Computed values

| Formula | Case | Functional | Remark | log10 of the probability of reaction per impinging gas molecule at 300 °C, provided the layer does not block it |
|---|---|---|---|---|
| reaction Ru(C6H6)(chd)* → Ru(chd)* + C6H6* on Ru(0001) precovered with 3.8 NH per nm² | 1.59 nm² cell, chd: 1,3-cyclohexadiene | harmonic transition-state theory on rev-vdW-DF2 | this method missed its lab check on clean surfaces' barriers; the path may rise further; any barrier to entering the layer is left out; only an estimate, as no saddle converged; may be too fast, as any rise to the separated fragments isn't counted | -3.0 |
| HCOOH(ads) → COOH(ads) + H(ads) on Mo(110) at a PhEt precoverage of 1.7 nm⁻² | 1.75 nm² cell, PhEt: ethylbenzene | harmonic transition-state theory on r2SCAN+rVV10//rev-vdW-DF2 | the same calculation in rev-vdW-DF2 missed its lab check on clean surfaces' barriers; the barrier may be too high, as the path starts above the reactants' lowest state; the search may have missed a lower arrangement of the layer; any barrier to entering the layer is left out | 0.0 |
| bond-breaking step HCOOH* → HCOO* + H* on chlorine-precovered rhodium (111), 6.0 Cl nm⁻² | lateral cell area: 1.01 nm² | harmonic transition-state theory on RPBE//rev-vdW-DF2 | any barrier to entering the layer is left out | -9.7 |
| the reaction SiH4* → SiH3* + H* on Si-terminated tetragonal MoSi2(112) precovered with 12.1 O per nm² | 1.24 nm² cell | harmonic transition-state theory on rev-vdW-DF2 | this method missed its lab check on clean surfaces' barriers; the layer has a lower arrangement that the search missed; the barrier may be too high, as the path starts above the reactants' lowest state; the surface itself rearranges; the layer rearranges into a higher form than its reference, and a lower one may exist; may include a further rebuilding of the surface | -10.2 |